We ran HSE06 on trigonal GaAl3N3As (P3m1, No. 156) and found that its atomic volume is 13.1 Å³ per atom.
We ran HISS on tetragonal RhNi2Zn3 (P4/mmm, No. 123) and found that its electronic DOS in a window of about ±0.2 eV centered on the Fermi energy is 0.218 states/eV per atom.